Simulation summary

We ran ωB97X-D3(BJ) on the transition state of the gas-phase insertion Pt(CH3)3Cp + SiF2 → Pt(SiF2CH3)(CH3)2Cp (singlet path) (remark: spin-contaminated) and found that its r(Pt–C) for the bond being broken is 2.23 Å, its MBO(Pt–C) for the breaking bond is 0.62, its Pt···Si separation in the nascent bond is 2.23 Å, its Pt–Si Mayer bond order (forming bond) is 1.06, its Si···C separation in the nascent bond is 2.43 Å and its Si–C Mayer bond order (forming bond) is 0.40.